crystal & space group & method & result \\
\hline
GdNi2Sn2 & P4/nmm & r²SCAN & volume 19.2 Å³/atom \\
LiPt2Se3 & P-3m1 & HSE & calculated least direct gap 1.16 eV \\